Computed values

Compound  Symmetry  System  Method  Result
Ba2TlTaO6  Fm-3m  +1.6% uniaxial strain along [001]  DFT-r2SCAN  minimum optical phonon frequency ω_min at the Γ point (imaginary modes negative) -96.26 cm-1
NbWAu2  Pmmm  on the lattice of NbWIr2  DFT-r2SCAN  near-Fermi-level density of states (DOS, window half-width ≈ 0.2 eV) 0.858 states/eV per atom; mean Fermi speed 3.970 10⁵ m/s; (ρλ)_avg over directions 7.176 10⁻¹⁶ Ω m²
HfRhNiSn  F-43m  -  DFT-r2SCAN  minimum optical phonon frequency ω_min at the Γ point (imaginary modes negative) 71.31 cm-1
Lu4SnC2As  P-6m2  -  DFT-PBEsol  E_f -0.74 eV atom⁻¹